First-principles data

According to DFT-r2SCAN, Cs2LiBiF6 (space group Fm-3m) has a calculated spin-orbit-corrected direct band-gap energy of 4.64 eV.
According to r2SCAN+U, RbNpVO6 (space group C2) has a number of 4p electrons per rubidium atom in filled states of 6.0, a rubidium 4p band centre (filled states only, valence band top at zero) of -8.46 eV, a number of 6d electrons per neptunium atom in filled states of 1.6, a neptunium 6d band centre (filled states only, valence band top at zero) of -3.38 eV, a number of 5f electrons per neptunium atom in filled states of 3.7 and a neptunium 5f band centre (filled states only, valence band top at zero) of -1.46 eV.
At the r2SCAN+rVV10 level, Cs2NaYbI6 (space group Fm-3m, cubic) shows an Yb-projected spin moment magnitude from a calculation with spin-orbit coupling of 0.58 μ_B and a net μ_spin (SOC) of 0.77 μB per formula unit.
According to DFT-r2SCAN, V7Mo2 (space group C2/m, monoclinic) has a net magnetization of 0.07 Bohr magnetons per atom.
At the r2SCAN+rVV10 level, C16H16N2O10Zn (space group P1, triclinic) shows an elastic constant C45 of 0.8 GPa, an elastic constant C46 of 3.1 GPa and an elastic constant C56 of -1.0 GPa.
According to DFT-r2SCAN, LaNiScS3 (space group P21/m, monoclinic) has a number of 5d electrons per lanthanum atom in filled states of 1.9, a number of 4f electrons per lanthanum atom in filled states of 0.2, an occupied La 4f band center relative to the Fermi level of -2.70 eV, a number of 3d electrons per nickel atom in filled states of 8.9, an occupied Ni 3d band center relative to the Fermi level of -1.71 eV and a number of 3d electrons per scandium atom in filled states of 1.8.
At the DFT-r2SCAN level, Ca8Pt2Au (space group Cm, monoclinic) shows a Ca 3d partial density of states at the Fermi level per eV per Ca atom of 0.52, a Pt 5d partial density of states at the Fermi level per eV per Pt atom of 0.094 and an Au 5d partial density of states at the Fermi level per eV per Au atom of 0.039.
According to DFT-HSE06, MgMnF4 (space group C2/c, monoclinic) has a calculated energy gap of 5.60 eV.